[B3LYP-D4/C-PCM with no outer waters] [MoCl2(H2O)4]⁺ in aqueous solution, octahedral, quartet: d(Mo–Cl) = 2.421 Å, Mo–O distance to the aqua ligand = 2.163 Å